Computed values

Q: What does r²SCAN give for Zn<sub>2</sub>Zr<sub>4</sub>O (C2/m, #12)?
A: The unscreened plasma frequency is 3.6 eV, the root-mean-square Fermi velocity is 0.32 ×10⁶ m/s, the total DOS at the Fermi level (both spins) is 0.88 per eV per atom, the λ<sub>ep</sub> is 0.81, the transport EPC parameter is 0.98 and the energy below which phonons contribute 50% of the transport coupling constant λ<sub>tr</sub> is 15 meV.

Q: What does r²SCAN+rVV10 and r²SCAN give for Ag2GeTe2S (Cmc21)?
A: The elastic constant C<sub>44</sub> is 9.5 GPa, the elastic constant C<sub>55</sub> is 14.3 GPa and the elastic constant C<sub>66</sub> is 11.7 GPa.